Simulation summary

At the PBEsol level, LiCdBiF<sub>6</sub> [P3, No. 143] shows a Debye temperature derived from elastic moduli of 312.4 K.
At the PBEsol level, MnFe<sub>2</sub>Zn<sub>4</sub> [R-3m, No. 166] shows a DOS near E<sub>F</sub> (about ±0.2 eV) of 0.738 states/eV per atom, a spin polarisation near the Fermi level of -26.58 %, a C11 of 258.7 GPa, a C12 of 117.1 GPa, a C13 of 56.68 GPa and a C33 of 238.8 GPa.